First-principles data

## TiSnPt2S8 (#156), neutral vacant Pt site (site 2 of 2), 36 atoms per supercell
r²SCAN+rVV10 results
net spin moment of the cell: 2 μB
largest spin moment on one atom: 0.440 μB

## Al2NP (#156), Sn dopant on a P site (site 2 of 2), sublattice concentration 1/8
MACE-MPA-0 (machine-learned potential) results
substitution energy: 2.7 eV

## BaIr2PdGa4 (#166)
PBEsol results
remark: without LO-TO splitting
top optical phonon: 215 cm⁻¹

## (100)-oriented CaMg2Cu4 surface (#140), slab thickness = 7.7 Å
LDA results
remark: doubtful
density of states within about 0.2 eV of the Fermi level: 0.342 states/eV per atom

## CuGePSe (#160)
HSE06 results
density of states within about 0.4 eV of the Fermi level: 0.070 states/eV per atom

## Ba4As (#166), Sr dopant on a Ba site (12-fold site), sublattice concentration 1/28
PBEsol results
substitution energy: -0.1 eV

## LaYMn2Al6 (#225)
PBEsol results
energy of formation: -0.3 eV per atom

## NbWO5 (#129)
HSE06 results
remark: doubtful: it includes the strain energy of another functional's geometry
energy of formation: -2.3 eV per atom